DFT results

1. the gas-phase reaction Sn(SiCl3)Cl3 → SnCl3 + SiCl3: a collision-limit estimate on ωB97M(2)//PBE0-D3(BJ) (remark: not checked against measurements) log10 k∞ (s⁻¹), upper bound, 200 °C -9.2, log10 k∞ (s⁻¹), upper bound, 300 °C -4.2, log10 k∞ (s⁻¹), upper bound, 400 °C -0.6
2. gas-phase reaction SiCl3(acac) → SiCl3 + acac, acac: acetylacetonato: a collision-limit estimate on r²SCAN-D4//PBE0-D3(BJ) (remark: not checked against measurements) log10 k∞ (s⁻¹), upper bound, 200 °C -21.3, log10 k∞ (s⁻¹), upper bound, 300 °C -13.9, log10 k∞ (s⁻¹), upper bound, 400 °C -8.8
3. the gas-phase reaction CuCl(thf) → CuCl + THF, thf: tetrahydrofuran: a collision-limit estimate on r²SCAN-D4//PBE0-D3(BJ) (remark: not checked against measurements) log10 k∞ (s⁻¹), upper bound, 200 °C 0.5, log10 k∞ (s⁻¹), upper bound, 300 °C 3.4, log10 k∞ (s⁻¹), upper bound, 400 °C 5.5
4. the gas-phase reaction TiCl4(thf) → TiCl4 + THF, thf: tetrahydrofuran: a collision-limit estimate on CCSD(T)//PBE0-D3(BJ) (remark: not checked against measurements) log10 k∞ (s⁻¹), upper bound, 200 °C 11.5, log10 k∞ (s⁻¹), upper bound, 300 °C 12.7
5. gas-phase reaction Ti(OMe)4 → Ti(OMe)3 + OMe: a collision-limit estimate on ωB97M(2)//PBE0-D3(BJ) (remark: not checked against measurements) log10 k∞ (s⁻¹), upper bound, 200 °C -22.4, log10 k∞ (s⁻¹), upper bound, 300 °C -14.9, log10 k∞ (s⁻¹), upper bound, 400 °C -9.5
6. the gas-phase reaction MoCl4(NCMe)2 → MoCl4(NCMe) + MeCN, NCMe: acetonitrile: a collision-limit estimate on PBE0-D3(BJ) (remark: not checked against measurements) log10 k∞ (s⁻¹), upper bound, 200 °C 11.7, log10 k∞ (s⁻¹), upper bound, 300 °C 12.8
7. the gas-phase reaction Sr(acac)2 → Sr(acac) + acac, acac: acetylacetonato: a collision-limit estimate on ωB97M(2)//PBE0-D3(BJ) (remark: not checked against measurements) log10 k∞ (s⁻¹), upper bound, 200 °C -33.1, log10 k∞ (s⁻¹), upper bound, 300 °C -23.7, log10 k∞ (s⁻¹), upper bound, 400 °C -17.1
8. the gas-phase reaction VMeCl3 → VCl3 + Me: a collision-limit estimate on PBE0-D3(BJ) (remark: not checked against measurements) log10 k∞ (s⁻¹), upper bound, 200 °C -0.6, log10 k∞ (s⁻¹), upper bound, 300 °C 2.6, log10 k∞ (s⁻¹), upper bound, 400 °C 4.8